First-principles data

compound	symmetry	case	method	remark	result
cubic Y2O3	Ia-3	Ge on Y's site next to Si on Y's site, charge +2, C1 symmetry, local vibrational mode: the highest of 4 found about its light atoms, mainly a stretch of O-Si	r2SCAN	its lab check passed, but had no case like this	harmonic vibrational frequency shift on substituting ³⁰Si for the defect's ²⁸Si -8.5 cm-1; Δω_harm (¹⁶O → ¹⁸O at an O site 1.66 Å from the defect Si) -27.1 cm-1
2H-WS2	P6_3/mmc	C–vacancy defect pair (C_S–V_W), 2H polytype, at the measured lattice, charge -2, C1 symmetry, local vibrational mode: the 2nd highest of 4	r2SCAN	-	harmonic isotope shift ν(¹³C) − ν(¹²C) for substitution of the defect C atom -23.8 cm-1
Ge	-	C–F defect pair (C_Ge–F_i), at the measured lattice, charge +1, Cs symmetry, local vibrational mode: the 3rd highest of 4, mainly a stretch of Ge-F	r2SCAN	-	harmonic isotope shift ν(¹³C) − ν(¹²C) for substitution of the defect C atom -3.6 cm-1
zinc-blende SiGe	-	B–P defect pair (B_Ge–P_Si), an ordered alloy, charge 0, C3v symmetry, local vibrational mode: the 4th highest of 5, 2-fold degenerate, in a phonon gap	r2SCAN	its lab check passed, but had no case like this	harmonic vibrational frequency shift on substituting ¹⁰B for the defect's ¹¹B 1.5 cm-1